First-principles data

- tetragonal Ta5Ge3 (space group I4/mcm): r²SCAN energy released on N2 uptake 4.10 eV per molecule, gravimetric N2 uptake in the first step 6.2 %
- tetragonal Mg2Pt (space group I4/mcm): r²SCAN energy released on N2 uptake 3.60 eV per molecule, gravimetric N2 uptake in the first step 1.9 %